Computed values

When Cl atom loss from gaseous SiClBrI₂ to form SiBrI₂ is calculated with CCSD(T)//ωB97X-D3(BJ) (remark: not checked against measurements), the bond dissociation energy at 0 K is 4.34 eV.
We ran PBE0-D3(BJ)//ωB97X-D3(BJ) on the Ni–O bond in gas-phase NiO (remark: not checked against measurements; the double hybrid and the other functionals disagree) and found that its bond dissociation energy at 0 K is 3.58 eV.
We ran B2GP-PLYP-D3(BJ)//ωB97X-D3(BJ) on Br atom loss from gaseous SnBrI to form SnI (remark: not checked against measurements) and found that its bond dissociation energy at 0 K is 3.30 eV.
When the gas-phase dissociation Rh(allyl)2 → Rh(allyl) + allyl is calculated with r²SCAN-D4//ωB97X-D3(BJ) (remark: not checked against measurements), the bond dissociation energy at 0 K is 2.64 eV.
When the gas-phase dissociation FeCp(SiH3)(CO)2 → FeCp(SiH3)(CO) + CO is calculated with ωB97M-V//ωB97X-D3(BJ) (remark: not checked against measurements; the double hybrid and the other functionals disagree), the bond dissociation energy at 0 K is 1.64 eV.
When the gas-phase dissociation SnMe3(CH2tBu) → SnMe2(CH2tBu) + CH3 is calculated with PBE0-D3(BJ)//ωB97X-D3(BJ) (remark: not checked against measurements), the bond dissociation energy at 0 K is 2.86 eV.
We ran ωB97M-V//ωB97X-D3(BJ) on the gas-phase dissociation GeMe3(OAc) → GeMe3 + OAc (remark: not checked against measurements) and found that its bond dissociation energy at 0 K is 4.51 eV.
We ran PBE0-D3(BJ)//ωB97X-D3(BJ) on the gas-phase dissociation Sn(allyl)Cl3 → Sn(allyl)Cl2 + Cl (remark: not checked against measurements) and found that its bond dissociation energy at 0 K is 3.52 eV.